Computed values

## calcium ferrite-type magnesium aluminum oxide, V$_\text{Mg}$ center
r2SCAN with HSE06 band edges results
remark: further charges may be stable
FWHM at 300 K of the luminescence from electron capture by a centre of charge -1: 0.86 eV